crystal & space group & theory & net moment [μB/atom] \\
\hline
HfZrAsI2 & P3m1 & optB86b-vdW & 0.00 \\
Ba$_4$CdPb$_6$ & P$\bar{6}$m2, No. 187 & r2SCAN+rVV10 & 0.00 \\
Bi2MgTiO6 & P21/c & r2SCAN & 0.00 \\
KNbO3 & R-3 & HSE06 & 0.00 \\